Computed values

Au3Ge in No. 221 was studied in PBEsol, where its longitudinal sound speed in the polycrystalline material equals 3.061 km s⁻¹, its vt (polycrystal) equals 0.739 km s⁻¹ and its ΘD (elastic) equals 97.06 K.

Within PBEsol, HfMnRhFe in No. 216 (remark: doubtful: the cell is unstable against strain in DFT) is found to have a longitudinal sound speed in the polycrystalline material of 5.016 km s⁻¹, a vt (polycrystal) of 2.521 km s⁻¹ and a ΘD (elastic) of 348.8 K.

Within PET-OMat-S (machine-learned potential), IrRh3 in No. 221 is found to have a longitudinal sound speed in the polycrystalline material of 5.713 km s⁻¹, a vt (polycrystal) of 3.291 km s⁻¹ and a ΘD (elastic) of 449.9 K.

Within r2SCAN, AlB2-type manganese diboride (remark: not the ground state; doubtful) is found to have a longitudinal sound speed in the polycrystalline material of 7.518 km s⁻¹.